Computed values

| crystal | space group | theory | remark | result |
|---|---|---|---|---|
| Ta$_{4}$Nb$_{5}$V | P4/mmm, no. 123 | r2SCAN | metallic, and in good metals electrons carry most of the heat | Pugh ratio (K/G) 3.93; longitudinal elastic wave velocity (v$_{l}$) 4.49 km/s; v$_{t}$ 1.96 km/s; mean sound speed 2.21 km/s; T$_{Debye}$ 253 K; minimum lattice thermal conductivity 0.69 W m-1 K-1 |
| K$_{2}$TeI$_{4}$Cl$_{2}$ | C2/m, no. 12 | r²SCAN+rVV10 | - | V$_{zz}$ at the I nucleus 56.7 ×10²¹ V/m²; I quadrupolar asymmetry parameter η$_{Q}$ 0.09; I quadrupolar coupling constant C$_{Q}$ (absolute value) 944 MHz; highest I NQR frequency 283 MHz; V$_{zz}$ at the Cl nucleus 16.9 ×10²¹ V/m²; Cl quadrupolar asymmetry parameter η$_{Q}$ 0.02 |
| RaPb2Se3 | Immm | HSE06 | - | computed minimum direct energy gap 2.06 eV; computed band gap with SOC 1.25 eV; computed lowest direct energy gap with spin–orbit effects 1.30 eV |
| ZrAu$_{3}$Zn | C2/m, no. 12 | r2SCAN | - | bare Drude plasma energy 3.94 eV; lowest bare plasma energy over all polarisations 2.77 eV; lowest-energy plasmon 11.87 eV; fraction of incident sunlight absorbed by an opaque specimen 44 %; T$_{lum}$ (film thickness 10 nm) 21 %; width of the energy range where the principal components of Re ε differ in sign 0.00 eV |
| La$_{5}$Sc$_{4}$Sn$_{4}$ | I4/m, no. 87 | r2SCAN | - | avg. Bader charge (La) 1.11 e; avg. Bader charge (Sc) 1.02 e; avg. Bader charge (Sn) -2.23 e |
| Zr6Ru5Pt | Immm | r2SCAN | - | avg. Bader vol. (Zr) 13.1 Å³; avg. Bader vol. (Ru) 21.6 Å³; avg. Bader vol. (Pt) 23.6 Å³ |
| Y$_{5}$IrAu$_{2}$ | Pbam, no. 55 | r2SCAN | - | imaginary dielectric function ε$_{2}$ (interband only) at 3 eV 8.7; imaginary dielectric function ε$_{2}$ (interband only) at 5 eV 7.8 |
| MgPdCuAu | F-43m, no. 216 | r2SCAN | - | computed band gap E$_{g}$ 0.00 eV |
| NiPd$_{6}$Zn$_{2}$ | P4$_{2}$/mnm, no. 136 | r2SCAN | - | net magnetization 0.12 T; spin polarization at the Fermi level -41 % |
| Hg$_{6}$TiAs$_{4}$Cl$_{7}$ | Pa-3, no. 205 | r²SCAN+rVV10 | - | Cl 3p electron count per atom (filled states) 5.6; barycentre of the filled part of the Cl 3p band referenced to the valence band edge E$_{v}$ -3.70 eV |
| Ba$_{2}$Pt$_{4}$Zn$_{3}$Ge | P-4m2, no. 115 | r2SCAN | - | heat of formation -0.72 eV atom⁻¹ |
| CaYMn2O6 | Pmn21 | r²SCAN+U | - | net magnetization 0.76 T; spin polarization at the Fermi level 100 % |
| RbAgCoCl4 | P21/m | r²SCAN+U+rVV10 | - | avg. Bader vol. (Rb) 28.1 Å³; avg. Bader vol. (Ag) 20.1 Å³; avg. Bader vol. (Co) 12.0 Å³; avg. Bader vol. (Cl) 30.1 Å³ |
| SmCu2Si2 | I4/mmm | r2SCAN | - | imaginary dielectric function ε$_{2}$ (interband only) at 3 eV 14; imaginary dielectric function ε$_{2}$ (interband only) at 5 eV 9.9 |
| Rb$_{2}$PbGeI$_{6}$ | Fm-3m, no. 225 | HSE06 | - | computed band gap E$_{g}$ 1.20 eV |
| Ba$_{2}$ZnGa$_{4}$Ge$_{3}$ | P-4m2, no. 115 | r2SCAN | - | R(450 nm) 58 %; R(550 nm) 58 %; R(633 nm) 60 %; R(650 nm) 61 % |
| AlMg₃₀O₃₂Ti | P4/mmm, #123 | r²SCAN+U | - | heat of formation -2.99 eV atom⁻¹ |
| Sr$_{5}$IrSnN$_{2}$ | P4/mmm, no. 123 | r²SCAN+rVV10 | - | N(E$_{F}$) with SOC 0.17 per eV per atom |
| SmEr$_{3}$S$_{6}$ | P2$_{1}$/m, no. 11 | r²SCAN shifted to the HSE06 gap | - | long-wavelength refractive index 2.50; electronic part of the relative permittivity (ε$_{el}$) 6.24; refractive index at 589 nm 2.67; birefringence in the long-wavelength limit 0.025; optical birefringence at 589 nm 0.038; direct absorption onset at α = 1 μm⁻¹ 2.49 eV |
| Pd$_{6}$Ag$_{5}$Al | Cmmm, no. 65 | r2SCAN | - | nearest-neighbour bond length d(Pd–Al) 2.58 Å; nearest-neighbour bond length d(Pd–Ag) 2.66 Å |
| In$_{2}$Ga | I4/mcm, no. 140 | r2SCAN | - | In 5s electron count per atom (filled states) 1.3; DOS-weighted average of E − E$_{F}$ over occupied In 5s states -4.41 eV; In 5p electron count per atom (filled states) 1.6; DOS-weighted average of E − E$_{F}$ over occupied In 5p states -3.72 eV; Ga 4s electron count per atom (filled states) 1.2; DOS-weighted average of E − E$_{F}$ over occupied Ga 4s states -5.60 eV |
| Cs$_{4}$La$_{3}$AcTe$_{8}$ | R-3m, no. 166 | r²SCAN+rVV10 | - | Cs 5p electron count per atom (filled states) 6.0; barycentre of the filled part of the Cs 5p band referenced to the valence band edge E$_{v}$ -8.18 eV; La 5d electron count per atom (filled states) 1.8; La 4f electron count per atom (filled states) 0.2; barycentre of the filled part of the La 4f band referenced to the valence band edge E$_{v}$ -0.61 eV; Ac 6d electron count per atom (filled states) 1.9 |
| YNi$_{2}$Si | Pnma, no. 62 | r2SCAN | - | Y 4d electron count per atom (filled states) 2.2; DOS-weighted average of E − E$_{F}$ over occupied Y 4d states -2.78 eV; Ni 3d electron count per atom (filled states) 8.9; DOS-weighted average of E − E$_{F}$ over occupied Ni 3d states -2.14 eV; Si 3p electron count per atom (filled states) 3.2; DOS-weighted average of E − E$_{F}$ over occupied Si 3p states -3.73 eV |
| Nb4SiC3 | P63/mmc | r2SCAN | - | cell volume per atom 12.6 Å^3/atom |
| Sc$_{5}$Sb | Cmmm, no. 65 | r2SCAN | - | plasma frequency 2.40 eV; v$_{F}$,rms 2.38 ×10⁵ m/s; electrical resistivity times electron MFP 22.2 ×10⁻¹⁶ Ω m²; ħω_p,min 2.37 eV; ω$_{p}$,max 2.45 eV; resistivity–mean free path product along the best axis 20.1 ×10⁻¹⁶ Ω m² |
| BaPdZnSn2 | P4/nmm | r2SCAN | - | avg. Bader charge (Ba) 1.26 e; avg. Bader charge (Pd) -0.91 e; avg. Bader charge (Zn) -0.09 e; avg. Bader charge (Sn) -0.13 e |
| CuAu$_{3}$Zn$_{2}$ | Cmmm, no. 65 | r2SCAN | - | heat of formation -0.17 eV atom⁻¹ |
| RbCoCrTe$_{3}$ | P2$_{1}$/m, no. 11 | r²SCAN+rVV10 | - | N(E$_{F}$) with SOC 0.30 per eV per atom |
| CaYZn | I4mm, no. 107 | r2SCAN | - | Zn quadrupolar asymmetry parameter η$_{Q}$ 0.00; Zn quadrupolar coupling constant C$_{Q}$ (absolute value) 1.22 MHz; highest Zn NQR frequency 0.367 MHz |
| MgCo2Ga | P4/mmm | r2SCAN | - | plasma frequency 4.10 eV; v$_{F}$,rms 4.13 ×10⁵ m/s; electrical resistivity times electron MFP 13.1 ×10⁻¹⁶ Ω m²; ħω_p,min 3.93 eV; ω$_{p}$,max 4.42 eV; resistivity–mean free path product along the best axis 11.2 ×10⁻¹⁶ Ω m² |
| C$_{24}$H$_{26}$Cl$_{2}$CoN$_{4}$O$_{16}$ | P-1, no. 2 | r²SCAN+rVV10 | - | average cobalt spin moment with its induced spin polarisation included 3 Bohr magnetons |
| MnSn$_{2}$Te$_{3}$ | Pnma, no. 62 | r²SCAN+rVV10 | - | computed minimum direct energy gap 0.57 eV; computed band gap with SOC 0.46 eV |